L21 HfNi2Al, neutral V_Al, 32-atom supercell, elemental reference states by HSE06 (remark: doubtful: it includes the strain energy of another functional's geometry) -> energy of formation 3.34 eV
Al7 Ba2 Mg1 in P-4m2, neutral V_Al (site 3 of 5), 30-atom supercell, elemental reference states by r²SCAN -> energy of formation 1.18 eV
Sc4 Y1 in I4/mmm, neutral V_Sc (next to 12 Sc), Y-rich limit, 25-atom supercell by PBEsol -> energy of formation 1.88 eV
Ca2 Ni3 Rh1 Sb4 in P-4m2, neutral Sb_Ca, 30-atom supercell, elemental reference states by PET-OMat-S (machine-learned potential) -> energy of formation 2.34 eV
Fe1 P1 Pd1 Pt4 in P4/mmm, neutral V_Pd, 28-atom supercell, elemental reference states by r²SCAN (remark: not the ground state) -> energy of formation 1.49 eV
Ag7 Au2 In1 Sn2 in Amm2, neutral Ag_Au, 36-atom supercell, elemental reference states by PBEsol -> energy of formation 0.12 eV
As6 Ca3 Hf1 Sc2 in C2/m, neutral V_As (site 2 of 2), 36-atom supercell, elemental reference states by r²SCAN -> energy of formation 1.13 eV
Cd3 S2 Se4 Zn3 in Pm, neutral V_Zn (site 2 of 3), 24-atom supercell, elemental reference states by r²SCAN -> energy of formation 3.81 eV
As4 Ca3 P2 Sr3 in P-62m, neutral V_P, 36-atom supercell, elemental reference states by rSCAN (remark: doubtful: it includes the strain energy of another functional's geometry) -> energy of formation 2.18 eV
Ag1 Co4 Ni3 in P2/m, neutral V_Ni (next to 8 Co and 4 Ni), 32-atom supercell, elemental reference states by r2SCAN+rVV10 -> energy of formation 2.02 eV
Ag1 In4 in I4/mmm, neutral V_Ag, Ag-rich limit, 25-atom supercell by PET-OMat-S (machine-learned potential) -> energy of formation 0.02 eV
Ge2 Si3 Sn2 in Cm, neutral V_Sn (next to 3 Si and 1 Sn), 42-atom supercell, elemental reference states by PET-OMat-S (machine-learned potential) (remark: doubtful: a label or description may not fit the structure that was computed) -> energy of formation 0.68 eV
As1 Ca2 Cu2 P1 in P-6m2, neutral V_P, 24-atom supercell, elemental reference states by TM (remark: doubtful: the cell isn't fully relaxed) -> energy of formation 3.94 eV
Ba2 La1 O6 Ru1 in P-1, neutral La_Ba, 30-atom supercell, elemental reference states by PBEsol (remark: not the ground state) -> energy of formation -1.35 eV
Cl1 O2 Sb1 Sr1 in Cmcm, neutral Sb_Sr, 30-atom supercell, elemental reference states by PET-OMat-S (machine-learned potential) -> energy of formation 5.16 eV
Hf4TaSSe9 in P1, neutral Se vacancy (site 2 of 9), 30-atom cell, from the pure elements by mBEEF (remark: doubtful: it includes the strain energy of another functional's geometry) -> energy of formation 2.80 eV